crystal, symmetry, system, theory, remark, "transverse ordinary magnetoresistance Δρ/ρ_0 (three-axis mean, B × mean free path = 100 T·nm) [%]", "transverse ordinary magnetoresistance Δρ/ρ_0 (three-axis mean, B × mean free path = 1000 T·nm) [%]", "orbital Δρ/ρ (B ∥ I, three-axis average, Bℓ = 100 T nm) [%]", "orbital Δρ/ρ (B ∥ I, three-axis average, Bℓ = 1000 T nm) [%]"
tetragonal SrSi2, -, DFT-r2SCAN optimised crystal structure, r2SCAN + spin-orbit coupling + Boltzmann transport with a constant mean free path, not checked against measurements, 2.3, 50, 1.2, 21
La3MgBi5, "P6_3/mcm, no. 193", DFT-r2SCAN optimised crystal structure, PBEsol + Boltzmann transport with a constant mean free path, "not checked against measurements; without dispersion, so weakly bound layers or chains may lie too far apart", 6.6, 100, 2.7, 28